Computed values

With r2SCAN, we obtain for orthorhombic Ca2Fe4B4ON (space group Cmmm, No. 65) a density of 4.897 g/cm³, a mean distance to the nearest neighbour of 1.841 Å, a lattice constant a of 4.843 Å, a lattice constant b of 10.87 Å, a lattice constant c of 4.854 Å and a mean distance from the Fe site to its 4 nearest neighbours of 2.116 Å.
Calculations on tetragonal LiFeBr4 (space group I-4, No. 82) with PBEsol yield a largest spin moment on one atom of 3.662 μB.
Calculations on trigonal Ga3BP3Sb (space group P3m1, No. 156) with PET-OMAD-S (machine-learned potential) yield a shear modulus (Hill average) of 33.83 GPa, a Young's modulus (Hill average) of 88.66 GPa, an elastic constant C11 of 112.6 GPa, an elastic constant C12 of 49.34 GPa, an elastic constant C13 of 53.33 GPa and an elastic constant C33 of 180.9 GPa.
With PBEsol, we obtain for orthorhombic TiNb2Mo3 (space group Cmm2, No. 35) an elastic Debye temperature of 380.1 K.
With HSE06, we obtain for cubic NbCo2Zn (space group Fm-3m, No. 225) (+1.2% isotropic strain within the (001) plane) a magnetic moment of 0.8 μB per atom.
With HSE06, we obtain for tetragonal HfAg2 (space group P4/nmm, No. 129) (remark: without LO-TO splitting) a highest zone-center phonon of 165 cm⁻¹.
Calculations on tetragonal CsCo2P2 (space group I4/mmm, No. 139) (-0.8% [001] uniaxial strain) with r2SCAN yield a lattice constant a of 3.674 Å, a lattice constant c of 14.48 Å, a density of 5.313 g/cm³, a mean distance to the nearest neighbour of 2.459 Å, a shortest distance from P to its first shell of neighbours of 2.182 Å and a longest distance from P to its first shell of neighbours of 2.182 Å.
With HSEsol, we obtain for hexagonal LaZnSi (space group P-6m2, No. 187) a calculated band gap of 0.0 eV.
With r2SCAN, we obtain for tetragonal Cu3SbTe4 (space group I-42m, No. 121) a formation energy of -0.1 eV per atom.
Calculations on orthorhombic Ga2TaBiO8 (space group Cmmm, No. 65) with r2SCAN yield a hole mass (harmonic mean over directions) of 1.625 m_e.
Calculations on rhombohedral Li4AgBr5 (space group R3m, No. 160) with B3PW91 yield a calculated smallest direct gap of 4.172 eV.
With AM05+SOC, we obtain for cubic BaNa2Mg (space group Fm-3m, No. 225) a density of states within about 0.2 eV of the Fermi level of 0.982 states/eV per atom and a mean Fermi velocity of 3.578 10⁵ m/s.
With GFN1-xTB (tight binding), we obtain for tetragonal B2PN (space group I-42d, No. 122) (remark: without LO-TO splitting) a highest zone-center phonon of 897 cm⁻¹.
With PBEsol, we obtain for tetragonal HfZrPd2Cu2Al2 (space group P-4m2, No. 115) a lowest optical phonon at the zone centre (negative if imaginary) of 37.70 cm⁻¹, a resistivity from phonons at 300 K (in the basal plane) of 40.20 μΩ cm, a resistivity from phonons at 300 K (along c) of 40.91 μΩ cm, an electron-phonon coupling constant λ of 0.515 and an electrons' mean free path at 300 K of 4.574 nm.
Calculations on trigonal Ta2TiCo9 (space group P-3m1, No. 164) (+3% isotropic strain within the (0001) plane) with PBEsol yield a calculated band gap of 0.0 eV.
Calculations on Cu4SnPbS6 (space group Cm) with LDA (remark: doubtful: it includes the strain energy of another functional's geometry) yield a formation energy of -0.4 eV per atom.